DFT results

* second transition state in the aqueous cleavage of the Ti-O bond of Ti(OH)3-OSi(OH)3 (a cluster model of a silicate of Ti) by H2O2 (keeping its O-O bond), 3 further explicit waters, etchant at 1 mol/L, a path on which the metal first binds the new group; at this point: H transfer: ωB97M-V/SMD//B3LYP-D4 WBI(Ti–O_leaving) 0.87, intrinsic atomic orbital (IAO) charge on the Ti center 1.52 e, IAO charge on the leaving O -0.91 e
* Ti(OH)2F-OTi(OH)3 + H2O2 (aq), TS3 of Ti-O cleavage, TiO2 cluster model, O-O bond of H2O2 preserved, 3 further explicit waters, etchant at 1 mol/L, a path on which the metal first binds the new group; at this point: H transfer: ωB97M-V/SMD//B3LYP-D4 WBI(Ti–O_leaving) 0.70, intrinsic atomic orbital (IAO) charge on the Ti center 1.51 e, IAO charge on the leaving O -0.80 e
* the third intermediate in the aqueous cleavage of the Ti-O bond of TiF3-OSi(OH)3 (a cluster model of a silicate of Ti) by H2O2 (keeping its O-O bond), 3 further explicit waters, etchant at 1 mol/L, a path on which the metal first binds the new group; at this point: with the bond whole and a new group other than water on the metal: ωB97M-V/SMD//B3LYP-D4 WBI(Ti–O_leaving) 0.26, intrinsic atomic orbital (IAO) charge on the Ti center 1.56 e, IAO charge on the leaving O -0.87 e